First-principles data

4H-silicon carbide, Ga_{Si}-Vac_{Si} associate, hexagonal–hexagonal Si site pair, spin magnetic moment 1 μB at charge 0 and 2 μB at charge -1, in a higher-lying local minimum at charge -1 / DD-r2SCAN (remark: the same atoms are lower as another defect; may be a broken-symmetry spin state; the spin is unsure; the pair isn't bound at some charges; such barriers missed their lab check, and real ones can be far lower) / hole capture barrier E_b (classical, CCD, initial charge state q = -1): 0.32 eV / Marcus barrier for hole capture in charge state -1: 0.19 eV
wurtzite aluminum nitride, Ga_{Al}-Vac_{N} associate, M_tot = 1 μ_B at q = +2, M_tot = 0 μ_B at q = +1 / DD-r2SCAN (remark: such barriers missed their lab check, and real ones can be far lower) / hole capture barrier E_b (classical, CCD, initial charge state q = +1): 0.03 eV / Marcus barrier for hole capture in charge state +1: 0.01 eV
alpha-alumina in R-3c, W_{Al}, M_tot = 2 μ_B at q = -1, M_tot = 1 μ_B at q = -2 / DD-r2SCAN (remark: one charge is never the lowest (negative U); a lower state was found; such barriers missed their lab check, and real ones can be far lower) / electron capture barrier E_b (classical, CCD, initial charge state q = -1): 0.06 eV
baddeleyite-type hafnium oxide, N_{O}-Ta_{Hf} associate, at the O site with 4 Hf neighbors (average distance 2.20 Å), spin moment 1 μB in the +1 charge state and 0 μB in the 0 charge state, with the +1 charge state in a metastable structure / HSE06 (remark: one charge is never the lowest (negative U); the host also self-traps holes; from an extrapolated curve; such barriers missed their lab check, and real ones can be far lower) / hole capture barrier E_b (classical, CCD, initial charge state q = 0): 0.00 eV
bixbyite indium oxide in Ia-3, Hg_{In}, on In bonded to 6 O at 2.19 Å on average, magnetization 0 μB per cell at charge +1 and 1 μB per cell at charge 0 / DD-r2SCAN (remark: a lower electronic state was found; the host also self-traps holes; such barriers missed their lab check, and real ones can be far lower) / hole capture barrier E_b (classical, CCD, initial charge state q = 0): 0.05 eV / Marcus barrier for hole capture in charge state 0: 0.01 eV
α-gallium nitride, Be_{Ga}-F_{N} associate, M_tot = 1 μ_B at q = 0, M_tot = 0 μ_B at q = -1 / HISS (remark: one charge is never the lowest (negative U); from an extrapolated curve; such barriers missed their lab check, and real ones can be far lower) / hole capture barrier E_b (classical, CCD, initial charge state q = -1): 1.03 eV
ZB gallium arsenide, N_{As}-Vac_{As} associate, M_tot = 0 μ_B at q = +3, M_tot = 1 μ_B at q = +2 / r²SCAN (remark: one charge is never the lowest (negative U); one charge would lose its carrier to a band; such barriers missed their lab check, and real ones can be far lower) / hole capture barrier E_b (classical, CCD, initial charge state q = +2): 0.10 eV / Marcus barrier for hole capture in charge state +2: 0.10 eV